Calculated properties

Task: estimate the r2SCAN on HSE06 geometries result for a nearest-neighbor Mg_Si–Ti_Si pair in beta-silicon nitride (charge -1, spin 1/2, about C1 symmetry, nucleus: Si with 4 N at 1.73 to 1.74 Å, 3.33 Å from the atom with the most spin) (remark: the isotropic part lacks core polarization).
Answer: isotropic hyperfine interaction with the ²⁹Si nucleus 4.19 MHz and ²⁹Si anisotropic HFCC A_aniso (A∥ = A_iso + 2A_aniso) -0.58 MHz

Q: What does harmonic transition-state theory on optB88-vdW//rev-vdW-DF2 give for the reaction MoO2Br2* → MoO2Br* + Br* on Mo(321) precovered with 10.8 O per nm² (1.11 nm² cell) (remark: the same calculation in rev-vdW-DF2 missed its lab check on clean surfaces' barriers; the layer rearranges into a higher form than its reference, and a lower one may exist; may be too fast, as any rise to the separated fragments isn't counted)?
A: The log10(k_f/s⁻¹) at 200 °C is 7.5, the log10(k_f/s⁻¹) at 300 °C is 8.4, the log10(k_f/s⁻¹) at 400 °C is 9.1 and the log10 of the reactive uptake coefficient at 300 °C, excluding site blocking by the layer is 0.0.

Q: What does PBEsol on HSE06 geometries give for Be on Si's site next to Ge on Si's site in 4H-SiC (P63mc) (4H polytype, charge -1, spin 1/2, on the hexagonal site of Si and the hexagonal site of Si, about C1 symmetry, nucleus: Si with 4 C at 1.86 to 1.90 Å, 1.86 Å from the atom with the most spin) (remark: the isotropic part lacks core polarization)?
A: The isotropic hyperfine interaction with the ²⁹Si nucleus is 17.8 MHz and the ²⁹Si anisotropic HFCC A_aniso (A∥ = A_iso + 2A_aniso) is -1.25 MHz.

Q: What does LDA on r2SCAN+rVV10 geometries give for a polar orthorhombic ZrO₂(001) thin film (space group Pca2_1) with silicon-terminated NiSi₂(001) top and bottom electrodes shorted together (8-cation-plane slab, NiSi₂ in the fluorite structure epitaxially strained to the slab, atomically abrupt contacts, no domain walls, zero of polarization at cubic fluorite) (remark: the same calculation in r2SCAN+rVV10 missed its lab check; the electrode is strained by up to 5.8%; an electrode reconstructed; includes any change in the interface's bonding)?
A: The Δφ_Bn on switching P from pointing toward the electrode to pointing away from it is -0.04 eV.

Task: estimate the r2SCAN+rVV10 result for the band of the Si-O stretch of OH bonded to Si (mixed with the motion of the slab's own bonds; 2 modes per cell) at the reacting site before the step O-HfCl3* + iPrOH → O-HfCl2(OiPr)* + HCl (earlier: HfCl4 binds at O-H and loses Cl as HCl) on (101)-oriented alpha-cristobalite SiO₂ with 4.9 Q3 Si-OH surface sites per nm² (cell area 1.6 nm²) (remark: such values missed their lab check in r2SCAN+rVV10).
Answer: harmonic frequency ω of the band's lowest-frequency mode 967 1/cm, highest harmonic frequency in the band 988 1/cm, vibrational wavenumber (harmonic, probing field normal to the surface) 973 1/cm and harmonic IR band position for light polarized parallel to the surface 983 1/cm

Q: What does GGA-PBEsol give for F at a vacancy of Ni near Ni on Al's site in trigonal Al₃Ni₂ (P3̄m1) (substituting one 2d Al atom) (remark: not checked against measurements)?
A: The formation energy relative to that of off-center F on Al's site, at the 2d Al site is -0.52 eV.

Task: estimate the DD-r2SCAN result for a nearest-neighbor Nb_Hf–Hᵢ pair in monoclinic hafnium oxide (net spin moment: 0 μB for charge +2, 1 μB for charge +1, metastable defect configuration for charge +1) (remark: the pair isn't bound at some charges; the host also self-traps holes; such barriers missed their lab check, and real ones can be far lower).
Answer: nonradiative hole capture barrier in the Marcus approximation, charge state +1 before capture 2.29 eV

Q: What does CCSD(T)//ωB97X-D3(BJ) give for the gas-phase dissociative electron attachment e⁻ + GaF3(SMe2) → GaF3⁻ + Me2S (remark: not checked against measurements)?
A: The thermochemical reaction threshold ΔE(0 K) is -0.45 eV.

Q: What does r²SCAN give for Sn on Ga's site next to a vacancy of As in zinc-blende GaAs (F-43m) (net spin 0 μB at charge 0 and 1 μB at charge -1) (remark: the same atoms are lower as another defect; other motions may carry the capture; such barriers missed their lab check, and real ones can be far lower)?
A: The nonradiative hole capture barrier in the Marcus approximation, charge state -1 before capture is 0.15 eV.

Task: estimate the optB88-vdW//rev-vdW-DF2 result for atomic H adsorbed on Si-terminated CoSi2(111) precovered with 1.3 iPr-amd per nm² (1.49 nm² cell, iPr-amd: N,N'-diisopropylacetamidinate) (remark: the same calculation in rev-vdW-DF2 missed its lab check on clean surfaces).
Answer: formation energy with H₂(g) as the reference state -0.31 eV

Q: What does transition-state theory on rev-vdW-DF2//r2SCAN+rVV10 give for the etch step CH3Cl(g) → CH3 (on 1 P) + Cl (on 1 Ga) (CH3Cl breaking its C-Cl bond) on bare GaP(110) (1.25 nm² cell) (remark: not checked against measurements)?
A: The log10(rate/s⁻¹) per free site, from the gas at 1 Torr and 25 °C is -1.7, the log10(rate/s⁻¹) per free site, from the gas at 1 Torr and 250 °C is -0.2, the log10(rate/s⁻¹) per free site, from the gas at 1 Torr and 600 °C is 0.8, the log10 k (k in s⁻¹) at 25 °C, starting from the adsorbed state is 1.2, the log10 k (k in s⁻¹) at 250 °C, starting from the adsorbed state is 5.8 and the log10 k (k in s⁻¹) at 600 °C, starting from the adsorbed state is 8.3.

Q: What does RPBE//rev-vdW-DF2 give for the reaction CHCHCCHCHCHCC* + O* → CHCHCCCHCHCC* + OH* on Rh(100) (remark: not checked against measurements)?
A: The surface reaction energy ΔE, each adsorbate in its own cell is -0.01 eV.

Q: What does HSE06 on r2SCAN+rVV10 geometries give for an unsupported (110) slab of rutile SnO₂ (space group P42/mnm) containing 2 cation layers (unpassivated) (remark: not checked against measurements)?
A: The surface energy per unit area (mean of both faces) is 1.07 J m⁻², the ΔE vs. bulk rutile (P42/mnm) is 719.4 meV per cation and the absolute electrostatic potential energy difference between the vacuum regions on either side of the slab is 0.00 eV.

Q: What does HSE06 ΔSCF on r2SCAN geometries give for a nearest-neighbor Hf_La–Zr_La pair in hexagonal lanthanum oxide (charge 0, on the O site with 4 La at 2.37 to 2.45 Å, atom: Zr with 5 O at 2.08 to 2.18 Å, part of the defect) (remark: such values missed their lab check, which had only other elements)?
A: The Zr 3d core-level shift with respect to Zr_La in the +1 charge state is -1.91 eV.

Q: What does HISS + one-dimensional multiphonon theory with HSE06 coupling give for a nearest-neighbor Al_C–Hᵢ pair in diamond (carbon) (N↑ − N↓ equivalent to 1 μB at q = -1 and 0 μB at q = -2) (remark: the pair isn't bound at some charges; such values missed their lab check badly, and real capture can be far faster)?
A: The direct nonradiative multiphonon electron capture cross section at room temperature, initial charge state -1 is 2e-19 cm².

Q: What does r2SCAN+rVV10 give for oxygen vacancy near the a-ZrO₂/a-Al₂O₃ interface (5.2 Å into the amorphous Al2O3 from interface 1, total charge 0, reaction: the O vacancy + H2 → 2 H on its cations) (remark: one path at one site in one model; not checked against measurements)?
A: The forward activation energy is 0.52 eV, the activation energy of the reverse reaction is 2.04 eV and the ΔE_rxn is -1.52 eV.

Task: estimate the vdW-DF2 result for pyridine adsorbed on Pt(111), with a quarter layer of O in fcc hollows (2×2) (coverage 0.94 per nm², intact) (remark: at best metastable, as a reacted form is lower in r2SCAN+rVV10).
Answer: d_min(N_ads-Pt_surf) 2.24 angstrom

Q: What does rev-vdW-DF2 give for ferromagnetic Ni(100) with one Ni atom at a depth of 5.2 Å replaced by Pd (remark: this method missed its lab check on pure metals)?
A: The substitution energy of Pd for Ni relative to solid Pd and ferromagnetic bulk Ni is 0.24 eV.

Q: What does r2SCAN+rVV10 give for acetic acid adsorbed on GaN(0001), with three F for every four top Ga atoms (coverage 0.95 per nm², intact) (remark: the slab has an unscreened polarization field; a bond of the surface opens)?
A: The E_def,surf is 1.56 eV, the adsorbate distortion energy is 0.71 eV, the interaction energy of the deformed adsorbate and surface is -4.56 eV and the nonlocal correlation contribution to the adsorption energy (dispersion) is -0.29 eV.

Q: What does PBE0-D3(BJ)//ωB97X-D3(BJ) give for the gas-phase ion-pair formation e⁻ + Fe(chd)(CO)3 → Fe(CO)3⁻ + chd⁺ + e⁻ (chd: 1,3-cyclohexadiene) (remark: not checked against measurements; the double hybrid and the other functionals disagree; a ground state's spin is unsure)?
A: The thermochemical reaction threshold ΔE(0 K) is 8.55 eV.

Task: estimate the r2SCAN+rVV10 result for Ru on Al's site in Al2SbAs (P-4m2) (an ordered alloy) (remark: this charge state isn't settled).
Answer: d_min(Ru–As), q = -1 2.41 angstrom and Ru off-site displacement, q = -1 0.32 angstrom

Q: What does r²SCAN give for Cl substituting for Al at the Σ5 (210)[001] symmetric tilt grain boundary in CsCl-type RuAl (0.84 solute atoms per nm²) (remark: not checked against measurements)?
A: The segregation energy relative to the equivalent site in bulk RuAl (negative if bound), most stable site is -1.14 eV.

Task: estimate the r2SCAN+rVV10 result for a top Ti atom (originally bonded to 5 O) carrying 3 tfac (the surface has 3 H on its O atoms; tfac = trifluoroacetylacetonate) on bare anatase TiO2(101) (1.55 nm² cell) (remark: a state may be metastable; crowded by its periodic images).
Answer: Bader atomic charge of Ti 2.36 e, total Bader charge of the ligands -1.84 e, displacement of the Ti atom away from the surface 2.76 angstrom, bond length from the Ti atom to its nearest bonded surface atom 1.77 angstrom and number of remaining Ti–surface bonds 1

Q: What does harmonic transition-state theory on optB88-vdW//rev-vdW-DF2 give for I loss from SiH₂I₂* to give SiH₂I* and I* on the Si-terminated (101̄2) facet of TaSi₂ already carrying 9.2 Cl adatoms per nm² (surface cell area 1.53 nm²) (remark: the same calculation in rev-vdW-DF2 missed its lab check on clean surfaces' barriers; the surface itself rearranges; the layer rearranges into a higher form than its reference, and a lower one may exist; the layer has a lower arrangement that the search missed; the barrier may be too high, as the path starts above the reactants' lowest state; counts from the reactant's rearranged layer; the top may be too high, as its layer is in a higher form than the reactant's; may include a further rebuilding of the surface; the layer is metastable; DFT didn't follow the whole path)?
A: The log10 k_b (s⁻¹ per site, unit coverages) at 300 °C is -0.8.

Task: estimate the rev-vdW-DF2 result for 2% biaxially compressed free-standing ML 2H-WSe₂ containing one Ta_W defect.
Answer: thermodynamically stable charge state with the Fermi level at mid-gap -1 e

Task: estimate the LDA on r2SCAN+rVV10 geometries result for free-standing wz-ZnO(101̄0) (bulk space group P6_3mc, thickness of 6 cation layers) (1 Ca_Zn in a bare 2×1 cell of 34 Å², dopants in the first subsurface cation layer) (remark: not checked against measurements).
Answer: solution energy (taking up rock-salt CaO and giving off wurtzite ZnO) 0.487 eV per Ca and vacuum-level offset of the doped film minus that of the undoped film (dopant-side face relative to the opposite face) 0.20 eV

Task: estimate the GGA-PBEsol result for the Ta_Al defect in aluminum antimonide (AlSb) (charge-neutral, N↑ − N↓ = 2).
Answer: Ta self-force constant (same in all directions) 12.5 eV/Å²

Task: estimate the ωB97X-D3(BJ) result for the protonolysis reaction Sn(NH₂)Cl(g) + NH₃(g) → Sn(NH₂)₂(g) + HCl(g).
Answer: entropy of reaction at 298 K and 1 bar -6.4 J/(mol K) and change in zero-point energy on reaction -10.8 kJ mol⁻¹

Task: estimate the ωB97M-V/SMD//B3LYP-D4 with 12 explicit outer waters result for the neutral complex [Ce(C₂H₅O₇P₂)(H₂O)₆] in water (dodecahedral, doublet, ligand bound by 2 phosphoryl O, protonated at alcohol O and phosphoryl O; ligand, in any protonation state: 1-hydroxyethane-1,1-diphosphonate).
Answer: combined IAO charge of all outer-sphere H2O molecules 0.05 e

Q: What does r2SCAN on HSE06 geometries give for the Fe_B defect in cubic boron nitride (BN) (F4̄3m) (charge -1, spin 2, about D2d symmetry, nucleus: Fe with 4 N at 1.84 Å, part of the defect and with the most spin) (remark: transition-metal guests' couplings missed their lab check; the orbital term is left out, and may be large)?
A: The isotropic hyperfine constant a of iron-57 is -7.38 MHz and the axial component T of the ⁵⁷Fe hyperfine tensor (A∥ = a_iso + 2T) is 5.22 MHz.

Q: What does TASK on r2SCAN+rVV10 geometries give for F-substituted 2H-WSe₂ (P63/mmc, 1% of Se replaced, N_F = 3.2×10²⁰ cm⁻³) (3D bulk layered phase, charge-neutral ordered dopants, undoped r2SCAN+rVV10 cell, dopant site with only a mirror plane (m), no spin-orbit) (remark: not checked against measurements; another form is close in energy, and other methods may prefer it)?
A: The calculated average majority-spin in-gap impurity band energy relative to the VBM is 0.38 eV, the calculated bottom of the majority-spin impurity band in the band gap, measured from the valence band maximum is 0.38 eV, the calculated top of the majority-spin in-gap impurity band relative to the VBM is 0.39 eV, the occupied fraction of the impurity-derived majority-spin gap states is 100 %, the projection of the spin-up (majority) in-gap impurity band onto the F atom is 6 % and the proportion of the impurity-induced majority-spin gap states on the fluorine atom's nearest neighbours is 63 %.

Q: What does r2SCAN+rVV10 on rescaled rev-vdW-DF2 geometries give for a single Nb dopant replacing a host atom 4.6 Å under the Ta(110) surface (remark: the same calculation in rev-vdW-DF2 missed its lab check on pure metals)?
A: The Nb_Ta defect formation energy with chemical potentials from solid Nb and solid Ta is 0.00 eV.